First-principles data

zinc indium selenide [R3m], (0001)-plane biaxial strain: +1% | rev-vdW-DF2 | energy difference ΔE with respect to the unstrained lattice 1.466 meV/atom | average in-plane stress (tensile positive) 0.917 GPa
BeCaO₂ [I4̄2d], +1.5% biaxial (001) strain at constant perpendicular cell length | PET-OMat-S (machine-learned potential) | energy difference ΔE with respect to the unstrained lattice 5.305 meV/atom | average in-plane stress (tensile positive) 5.271 GPa
CoNi4Al5 [P3m1], -3.6% biaxial strain in the (0001) plane, other dimensions held | MACE-MPA-0 (machine-learned potential) | energy difference ΔE with respect to the unstrained lattice 34.77 meV/atom | average in-plane stress (tensile positive) -13.24 GPa
Ca4ZnO5 [I4], +1.5% biaxial strain in the (001) plane | r2SCAN meta-GGA | energy difference ΔE with respect to the unstrained lattice 4.387 meV/atom | average in-plane stress (tensile positive) 3.677 GPa
InAl5As5Sb [Cm], +1.6% uniaxial strain along [010] | PET-OMat-S (machine-learned potential) | energy difference ΔE with respect to the unstrained lattice 1.769 meV/atom | uniaxial tensile stress (negative in compression) 1.380 GPa
δ-TiH2 [Fm-3m], +2% uniaxial strain along [110] | PET-MAD-S 1.6 (machine-learned potential) | energy difference ΔE with respect to the unstrained lattice 0.695 meV/atom | uniaxial tensile stress (negative in compression) 1.648 GPa
Pb₄SnS₅ [R3̄m], under +2.25% shear between [112̄0] and [11̄00] | r2SCAN meta-GGA | energy difference ΔE with respect to the unstrained lattice 1.418 meV/atom | shear stress 0.767 GPa
Hf₂TiSe₆ [C2/m], +1% uniaxial deformation along [010], cell otherwise fixed | r2SCAN+D3(BJ) | energy difference ΔE with respect to the unstrained lattice 0.829 meV/atom | uniaxial tensile stress (negative in compression) 1.248 GPa
alpha-bismuth(III) oxide, (001)-plane biaxial strain: +1.5% | SevenNet-l3i5 (machine-learned potential) | energy difference ΔE with respect to the unstrained lattice 1.968 meV/atom | average in-plane stress (tensile positive) 1.174 GPa
yttrium pyrosilicate [Fd3̄m], uniaxial [110] strain of +0.5% | PET-MAD-S 1.6 (machine-learned potential) | energy difference ΔE with respect to the unstrained lattice 0.298 meV/atom | uniaxial tensile stress (negative in compression) 1.822 GPa
Cd₂Hg₂S₃Se [Pm], -2.25% biaxial (010) strain at constant perpendicular cell length | GGA-PBEsol | energy difference ΔE with respect to the unstrained lattice 11.63 meV/atom | average in-plane stress (tensile positive) -3.193 GPa
Co3CuNi4 [Cm], -3% biaxial strain in the (001) plane | EAM (force field) | energy difference ΔE with respect to the unstrained lattice 22.55 meV/atom | average in-plane stress (tensile positive) -11.26 GPa
LaRhNiSnSb [P4/nmm], (100)-plane biaxial strain: -3% | PET-OMat-S (machine-learned potential) | energy difference ΔE with respect to the unstrained lattice 21.59 meV/atom | average in-plane stress (tensile positive) -5.821 GPa
CdZn₄O₅ [I4/mmm], (001)-plane biaxial strain: -2% | r2SCAN meta-GGA | energy difference ΔE with respect to the unstrained lattice 6.729 meV/atom | average in-plane stress (tensile positive) -5.312 GPa
CuCrO2 [P63/mmc], -0.75% biaxial strain in the (0001) plane | MACE-MPA-0 (machine-learned potential) | energy difference ΔE with respect to the unstrained lattice 0.978 meV/atom | average in-plane stress (tensile positive) -1.845 GPa
SrMg₂Hg₂ [I4/mmm], (100)-plane biaxial strain: +2.4% | MACE-MPA-0 (machine-learned potential) | energy difference ΔE with respect to the unstrained lattice 1.128 meV/atom | average in-plane stress (tensile positive) 0.248 GPa